Computed values

Q: What does RPBE on r2SCAN geometries give for Mo on Ru's site in amorphous Ru50Ta50 (mean over sites) (remark: the same calculation in r2SCAN missed its lab check; a learned potential made the glass; only 2 sites gave a value; sites were chosen for an easy hop of the host's atom)?
A: The vacancy-hop activation energy relative to Ru self-diffusion (migration barrier difference minus binding energy) is -0.11 eV.

Q: What does r2SCAN give for Mo_Ru in a-Ru₇₀Ta₃₀ (mean over sites) (remark: this method missed its lab check; a learned potential made the glass; some hops differ from the host atom's; sites were chosen for an easy hop of the host's atom)?
A: The vacancy-hop activation energy relative to Ru self-diffusion (migration barrier difference minus binding energy) is -0.35 eV.